{"formula": "ordered Cs0.5Rb0.25K0.25I", "sg": "Cmmm", "xc": "LDA", "remark": "doubtful: it includes the strain energy of another functional's geometry", "mixing enthalpy with respect to Cmmm Rb3KI4 and Cmmm Cs3KI4 [meV/atom]": 12.62}